Simulation summary

Crystal	Space group	Case	Method	Calculated maximum bandgap in the neighbourhood of the Fermi energy [eV]	Calculated energy gap between occupied and unoccupied states [eV]	Total spin moment ms of the cell [μB]	Maximum site-projected spin moment [μB]
Ca6ZrSe8	Fm-3m	v_Se (q = 0) center (6-fold site), 30-atom cell	HSE06	1.777	0.461	0.000	0.000